{"compound": "rhombohedral Mg-Ni-In compound Mg3Ni2In2", "space_group": "R-3m, rhombohedral", "method": "PET-OMat-S (machine-learned potential)", "lowest optical phonon at the zone centre (negative if imaginary) [cm⁻¹]": 71.92}
{"compound": "orthorhombic WMoGe2Si2", "space_group": "Amm2, orthorhombic", "method": "r2SCAN", "lattice constant a [Å]": 4.616, "lattice constant b [Å]": 4.621, "lattice constant c [Å]": 7.992}
{"compound": "tetragonal titanium iridium oxide TiIrO4", "space_group": "I41md, tetragonal", "system": "(110)-oriented surface, 4.6 Å thick film", "method": "SevenNet-0 (machine-learned potential)", "surface energy [J/m2]": 0.82}
{"compound": "monoclinic NbPtS2Se2", "space_group": "Pm, monoclinic", "system": "sheet, 5 monolayers", "method": "HSEsol", "remark": "doubtful", "work function [eV]": 5.17}